gas-phase dissociative ionization e⁻ + AsH(NMe2) → AsH + NMe2⁺ (rearranged) + 2 e⁻
functional: r2SCAN-D4//ωB97X-D3(BJ)
remark: not checked against measurements
thermodynamic energy threshold E_thr at 0 K: 8.21 eV

gas-phase dissociative ionization e⁻ + MoO2(NH2)(iPr-amd) → MoO2(NH2)⁺ + iPr-amd + 2 e⁻, iPr-amd: N,N'-diisopropylacetamidinato
functional: PBE0-D3(BJ)//ωB97X-D3(BJ)
remark: not checked against measurements
thermodynamic energy threshold E_thr at 0 K: 12.31 eV